DFT results

HSE06 run on RaZn2As2 (space group I4/mmm) finished: calculated least direct gap = 0.95 eV, calculated band gap with spin-orbit coupling = 0.32 eV
r2SCAN run on triclinic O12Ru2Sr4TaW (space group P-1) finished: volume = 12 Å³ per atom
r2SCAN+rVV10 run on monoclinic CdNa2Se4Ti (space group Pc) finished: volume = 29 Å³ per atom
r2SCAN+rVV10 run on triclinic ordered In0.5Al0.5N (space group P1) finished: energy of formation = -0.9 eV per atom
r2SCAN+rVV10 run on MgAl2GeAs4 (space group I-42m) finished: density = 3.98 g/cm³, energy above competing phases = 13 meV/atom, cohesive energy = 3.67 eV/atom
HSE06 run on tetragonal ordered HgSn0.5Si0.5P2 (space group I-4) finished: calculated least direct gap = 1.17 eV
r2SCAN run on Cu9Ta8O24 (space group C2/m), (11-2) surface finished: work function = 4.5 eV
r2SCAN+rVV10 run on trigonal GeSe2 (space group P-3m1) finished: net moment = 0.0 μB per atom
r2SCAN run on tetragonal GeMoSi5W2 (space group I4mm) finished: net moment = 0.0 μB per atom
LDA run on tetragonal Ge3MoZr4 (space group I4/mcm), (101) face finished: surface energy = 2.2 J/m²
HSE06 run on CaAlSnN3 (space group Pmn21) finished: volume = 14 Å³ per atom
r2SCAN run on orthorhombic Mg21O20 (space group Pmmm) finished: energy above competing phases = 124 meV/atom, states at Fermi level = 0.05 per eV per atom
r2SCAN run on tetragonal Ba4OZn2 (space group P4/mmm), (001) face (remark: on the BaO side of (001), with the saddle 0.44 eV below the gas) finished: barrier to splitting gaseous NH3 in r2SCAN = 0.00 eV
r2SCAN run on CaTiN2 (space group Pmmn), (001) surface finished: ionization potential = 3.1 eV
HSE06+D3 run on LaCu3S3 (space group R-3c) finished: energy of formation = -1.0 eV per atom
r2SCAN+rVV10 run on tetragonal AgAlSe4Si (space group I-4) finished: energy of formation = -0.6 eV per atom